Simulation summary

1. 4H-carborundum, carbon–vacancy defect pair (C_Si–V_Si), 4H polytype, charge -2, spin 1, on the hexagonal site of Si and the quasi-cubic site of Si, about C1 symmetry, nucleus: Si with 4 C at 1.87 to 1.91 Å, 1.89 Å from the atom with the most spin, mean of 2 alike: DD-PBE0 on HSE06 geometries Voronoi spin population of the atom 0.009 electrons
2. diamond cubic Si [Fd-3m], interstitial C, charge +1, spin 1/2, about C2v symmetry, nucleus: Si with 4 Si at 2.34 to 2.36 Å, 3.29 Å from the atom with the most spin, mean of 4 alike: HSE Voronoi spin population of the atom 0.035 electrons, s-orbital spin population in the atom's PAW sphere 0.003 electrons, p contribution to the site's PAW-sphere spin magnetisation 0.014 electrons, integrated d spin density inside the atomic PAW sphere 0.001 electrons